At the harmonic transition-state theory on rev-vdW-DF2 level, the reaction CHCC* → CH* + C2* on Si-terminated IrSi(011) (axes b < a < c) (remark: this method missed its lab check on barriers) shows a decadic logarithm of the forward rate coefficient in s⁻¹ at 200 °C of -2.9, a decadic logarithm of the forward rate coefficient in s⁻¹ at 300 °C of -0.1, a decadic logarithm of the forward rate coefficient in s⁻¹ at 400 °C of 1.8 and a log10 of the site-normalized backward rate constant in s⁻¹ at unit coverages, 300 °C of 7.9.